First-principles data

alpha-distrontium diphosphate, (011)-oriented surface, Sr-terminated, with O beneath, from the bulk band edges by hybrid DFT (HSE06) => ionization energy 6.22 eV
HgMg₂S₄Zn (I4̄2m), (110)-oriented surface, HgZnS₂-terminated, with S beneath, from the bulk band edges by hybrid DFT (HSE06) => ionization energy 7.09 eV